Computed values

DFT (r2SCAN) predicts that hexagonal Sc$_{4}$InGaC$_{2}$ (P$\bar{6}$m2) has a density of states N(E) averaged over approximately E$_{F}$ ± 0.2 eV of 0.454 states/eV per atom.